DFT results

InGaZnO$_4$ (amorphous), O atom (bonded to 3 In and 1 Ga; 2.62 Å from the defect) at interstitial H (charge -1; as H on metal; nearest metals Zn at 1.6 Å, Zn at 1.8 Å, In at 2.7 Å, In at 2.7 Å and Zn at 3.2 Å)
functional: HSE06 on r2SCAN geometries
remark: such values missed their lab check; a learned potential made the glass; usually not the lowest form at this charge; includes a lasting rearrangement of the glass
quadrupole coupling C_Q of ¹⁷O: -2.97 MHz